Simulation summary

hydrolytic cleavage of the silicon–germanium bond of the SiGe model compound Si(GeH<sub>3</sub>)<sub>3</sub>-GeH<sub>3</sub> facilitated by aqueous NH<sub>3</sub>, 3 additional explicit water molecules, 1 M etchant, associative mechanism; r2SCAN-D4/SMD//B3LYP-D4 (remark: this method missed its lab check); ΔG(separated reactants → product complex) at 25 °C -15.5 kJ mol⁻¹